Calculated properties

We ran r²SCAN on the (100) surface of AgInS2 (Pmn21) (8.2 Å film) and found that its surface energy is 0.32 J/m².
We ran GGA-PBEsol on CuScSrTe3(110) (Cmcm) (d_slab = 12.1 Å) and found that its surface energy is 0.55 J/m².
We ran PET-MAD-S 1.6 (machine-learned potential) on CuPtTaZn(110) (F-43m) (d_slab = 8.7 Å) and found that its surface energy is 1.91 J/m².
We ran r²SCAN on AlBaGeZn2(100) (I4mm) (d_slab = 13.3 Å) and found that its surface energy is 0.81 J/m².